First-principles data

Crystal; Symmetry; System; Functional; Remark; Result
ZrNiGe; P6_3mc, hexagonal; -; PBEsol; doubtful; "basal-plane resistivity due to electron-phonon scattering at 300 K 34.79 μΩ·cm; c-axis ρe-ph at 300 K 88.11 μΩ·cm; EPC constant λ 0.238; mean free path le of conduction electrons at 300 K 26.09 nm"
ordered Cd0.5Zn0.5S0.25Te0.5Se0.25; Pm, monoclinic; -; r²SCAN+SOC; -; enthalpy of mixing ΔH_mix from the Amm2 end members Cd2Zn2STe3 and Cd2Zn2SSe3 15.61 meV/atom
AgAuAl2Se4; I-4, tetragonal; -; HISS+SOC; -; calculated bandgap 2.13 eV
LaPtSn; P-6m2, hexagonal; -2.4% biaxial strain in the (11-20) plane; PET-MAD-S 1.6 (machine-learned potential); -; lowest optical phonon frequency at Γ (imaginary shown as negative) 60.43 cm^-1
MoNi3; Pm-3n, cubic; -; rSCAN; -; structural energy difference relative to the I4/mmm form 23.52 meV/atom
ZnCdS2; P4/mmm; -; r²SCAN+D4; -; electronic density of states near the Fermi level (within about 0.4 eV) 0.164 states/eV per atom
BaScNi2Si2; P4mm, tetragonal; -; HSE06; -; "C33 33.72 GPa; C44 25.97 GPa; ν_VRH 0.269; isotropic aggregate VP 3.859 km s⁻¹; aggregate shear-wave velocity VS 2.168 km s⁻¹; Debye temperature derived from elastic moduli 264.1 K"
Hf2NbSb; P4/mmm, tetragonal; -; PBEsol+DMFT; -; "max. long-lived d moment (PM state) 0.102 μ_B; highest instantaneous on-site magnetic moment of the d electrons 1.700 μ_B; quasiparticle mass enhancement 1.052"
V2SiSb3; P-4m2, tetragonal; -; PBEsol; without LO-TO splitting; highest Γ-point phonon frequency 347 cm^-1
Ti2SSe2Te; P3m1; -; HSE06; doubtful: it includes the strain energy of another functional's geometry; formation energy from the elements -1.21 eV atom⁻¹
ordered BaAl0.5Ga1.5Te4; P-42m, tetragonal; -; r²SCAN; -; electron effective mass m* 0.28 m0
cadmium sulphide (CdS); P4_2/mnm, tetragonal; -1.2% uniaxial strain along [110]; r²SCAN+D4; -; "total energy per atom referenced to zero strain 0.465 meV/atom; uniaxial stress (+ tensile, − compressive) -0.468 GPa"